formula; symmetry; case; theory; energy relative to the unstrained cell [meV/atom]; mean in-plane stress, positive in tension [GPa]
CuAu-ordered InCuS2; -; (001) biaxial strain, ε = -0.5%; PBEsol; 0.250; -0.390
tetragonal Cu2AgI4; P-42m; (001) biaxial strain, ε = -2.4%; PBEsol; 3.409; -0.718
cubic CdTe; -; (111) biaxial strain, ε = -1%; r2SCAN; 1.858; -0.735
tetragonal AlBN2; P-4m2; (001) biaxial strain, ε = +2%; LDA; 9.823; 9.846